1. Sn2CGe in Pmn21, at 2 GPa: DFT (PBE) electronic DOS in a window of about ±0.2 eV centered on the Fermi energy 0.087 states/eV per atom
2. cubic ZnNiZr$_{6}$ in Pm$\bar{3}$, +1.6% uniaxial deformation along [111]: LDA (VWN) electronic DOS in a window of about ±0.2 eV centered on the Fermi energy 1.287 states/eV per atom
3. orthorhombic Cd$_{4}$SSe$_{3}$ in Pmmm: optB86b-vdW (remark: doubtful) electronic DOS in a window of about ±0.2 eV centered on the Fermi energy 0.155 states/eV per atom
4. CaCuO2 in P4/mmm: DFT-LDA electronic DOS in a window of about ±0.2 eV centered on the Fermi energy 0.172 states/eV per atom, average electron speed at the Fermi level 6.750 10⁵ m/s
5. TaMoSTe3 in P3m1: r2SCAN meta-GGA electronic DOS in a window of about ±0.2 eV centered on the Fermi energy 0.567 states/eV per atom
6. tetragonal IrLaSi$_{3}$ in I4mm, -1% (001) biaxial strain: DFT (PBEsol) electronic DOS in a window of about ±0.2 eV centered on the Fermi energy 0.316 states/eV per atom, energy difference ΔE with respect to the unstrained lattice 2.600 meV per atom, mean in-plane normal stress in the tension-positive convention -2.384 GPa
7. Co4HfNbSi4 in Cmmm, +0.8% biaxial strain in the (010) plane: DFT (PBE) electronic DOS in a window of about ±0.2 eV centered on the Fermi energy 0.533 states/eV per atom, energy difference ΔE with respect to the unstrained lattice 1.797 meV per atom, mean in-plane normal stress in the tension-positive convention 2.732 GPa
8. alpha-MnTe, -3% (0001) biaxial strain: DFT (PBEsol) (remark: doubtful) electronic DOS in a window of about ±0.2 eV centered on the Fermi energy 0.205 states/eV per atom